1. BaAg2SiS4 in I222: SevenNet-0 (machine-learned potential) bulk modulus 35 GPa
2. SrSn2TeS2 in C2: SOGGA (remark: doubtful: it includes the strain energy of another functional's geometry) energy of mixing from SrSn2Te3 and SrSn2S3 in the Immm structure 35.46 meV/atom